DFT results

DFT-r2SCAN gives Ni5Ir (space group C2/m) a ⟨V_Bader⟩(Ni) of 10.4 Å^3 and a ⟨V_Bader⟩(Ir) of 16.0 Å^3.

DFT-r2SCAN gives Cu3Ga7Se12 (space group Cm) an average Cu Bader charge of 0.41 e, an average Ga Bader charge of 1.05 e and an average Se Bader charge of -0.72 e.

DFT-r2SCAN gives BaMgAg4In2 (space group R-3m) a ħω_p (intraband, unscreened) of 5.11 eV, an unscreened plasma energy (minimum over polarisation directions) of 3.05 eV, a lowest volume plasmon energy Ep of 7.74 eV, a plasmonic figure of merit −ε′/ε″ at 633 nm of 0.78, a solar-weighted absorptance of an optically thick sample of 31 % and a light transmittance τv of a 10 nm layer of 33 %.

DFT-r2SCAN predicts that Y5Ni2Te (space group I4/mcm) has an Y 4d partial density of states at the Fermi level per eV per Y atom of 0.83, a Ni 3d partial density of states at the Fermi level per eV per Ni atom of 0.33, a Te 5s partial density of states at the Fermi level per eV per Te atom of 0.030 and a Te 5p partial density of states at the Fermi level per eV per Te atom of 0.11.